DFT results

Calculations on monoclinic ordered PbS0.5Se0.25Te0.25 (Pm, No. 6) with DFT-r2SCAN (remark: doubtful: it includes the strain energy of another functional's geometry) yield a formation energy of -0.61 eV atom⁻¹.

Calculations on tetragonal ordered PtGe0.5Si0.5 (P4mm, No. 99) with DFT-PBE (remark: doubtful: it includes the strain energy of another functional's geometry) yield a formation energy of -0.46 eV atom⁻¹.

With DFT-PBEsol, we obtain for rhombohedral Cs2HgS2O6 (R-3m, No. 166) a formation energy of -1.42 eV atom⁻¹.

With PET-OMat-S (machine-learned potential), we obtain for an atomically thin sheet of ZrPtSe4 a formation energy of -0.79 eV atom⁻¹.

Calculations on α-TiPt with LAK (remark: doubtful: it includes the strain energy of another functional's geometry) yield a formation energy of -0.98 eV atom⁻¹.

Calculations on CaRu2Ge2 (I4/mmm) with MACE-MPA-0 (machine-learned potential) yield a formation energy of -0.52 eV atom⁻¹.

With DFT-PBE, we obtain for orthorhombic K5LiS6 (Amm2, No. 38) a formation energy of -0.89 eV atom⁻¹.

Calculations on tetragonal Mn3Fe3Ga2C2 (P-4m2, No. 115) with MACE-MPA-0 (machine-learned potential) yield a formation energy of -0.10 eV atom⁻¹.

With MS2, we obtain for cubic SrCaSnZrO6 (F-43m, No. 216) (remark: doubtful: it includes the strain energy of another functional's geometry) a formation energy of -2.80 eV atom⁻¹.

Calculations on monoclinic KInH2S2 (Pm, No. 6) with DFT-PBEsol yield a formation energy of -0.45 eV atom⁻¹.

Calculations on tetragonal Sr2TiRuO6 (P4/mmm, No. 123) with SevenNet-0 (machine-learned potential) yield a formation energy of -2.49 eV atom⁻¹.

With DFT (LDA), we obtain for Ge5SiN8 (I-4) (remark: doubtful: it includes the strain energy of another functional's geometry) a formation energy of -0.58 eV atom⁻¹.

With DFT (LDA), we obtain for monoclinic CuAlCl2Br2 (Cm, No. 8) a formation energy of -1.20 eV atom⁻¹.

Calculations on Si4GeC3 (P-43m) with DFT-PBE yield a formation energy of 0.23 eV atom⁻¹.

Calculations on orthorhombic TiWN2 (Pmm2, No. 25) with SevenNet-l3i5 (machine-learned potential) yield a formation energy of -0.92 eV atom⁻¹.

With DFT-PBEsol, we obtain for rhombohedral CoMn (R-3m, No. 166) (remark: doubtful) a formation energy of 0.03 eV atom⁻¹.

Calculations on monoclinic CsRbGeBr3I3 (C2, No. 5) with rSCAN (remark: doubtful: it includes the strain energy of another functional's geometry) yield a formation energy of -1.19 eV atom⁻¹.

Calculations on Pt2Ni2GeSi3 (Pm) with DFT-r2SCAN (remark: doubtful: it includes the strain energy of another functional's geometry) yield a formation energy of -0.52 eV atom⁻¹.

Calculations on IrCu2 (I4/mmm) with DFT-r2SCAN (remark: doubtful: it includes the strain energy of another functional's geometry) yield a formation energy of 0.14 eV atom⁻¹.

Calculations on rhombohedral KNbS3 (R3m, No. 160) with DFT-PBE yield a formation energy of -0.99 eV atom⁻¹.

Calculations on trigonal ordered Ga0.5In0.5Sb (P3m1, No. 156) with RPBE yield a formation energy of -0.16 eV atom⁻¹.

With PBE+U, we obtain for trigonal La3Mn5HfO14 (P321, No. 150) a formation energy of -2.76 eV atom⁻¹.

Calculations on monoclinic Co4TaZrSi4 (C2/m, No. 12) with DFT-PBEsol yield a formation energy of -0.73 eV atom⁻¹.

Calculations on W3SnSSe7 (P3m1) with PBE+D3(BJ) yield a formation energy of -0.42 eV atom⁻¹.

With SevenNet-0 (machine-learned potential), we obtain for KNaTa2O6 (P4/mmm) a formation energy of -2.69 eV atom⁻¹.

Calculations on hexagonal MgCo6Sn6 (P6/mmm, No. 191) with DFT-r2SCAN yield a formation energy of 0.09 eV atom⁻¹.

With DFT-PBEsol, we obtain for monoclinic CsLiMn3O6 (C2, No. 5) a formation energy of -1.70 eV atom⁻¹.

Calculations on In2Al3P2As3 (Imm2) with DFT-PBEsol yield a formation energy of -0.35 eV atom⁻¹.

With PBE+D3(BJ), we obtain for SbTaBr8 (P2/m) a formation energy of -0.93 eV atom⁻¹.

With optB88-vdW, we obtain for trigonal MoReS4 (P-3m1, No. 164) (remark: doubtful: it includes the strain energy of another functional's geometry) a formation energy of -0.76 eV atom⁻¹.

Calculations on defect chalcopyrite cadmium indium selenide with PET-MAD-S 1.6+D3(BJ) (machine-learned potential) yield a formation energy of -0.73 eV atom⁻¹.

Calculations on Cd2SnGeAs4 (I-4) with PET-OMat-S (machine-learned potential) yield a formation energy of -0.10 eV atom⁻¹.